Hf4CuGa intermetallic in I422, no. 97; MACE-MPA-0 (machine-learned potential); enthalpy of formation -0.3 eV per atom
barium copper sulfide (Ba2Cu3S5) in Cmmm, no. 65; OFR2; density of states within about 0.2 eV of the Fermi energy 0.327 states/eV per atom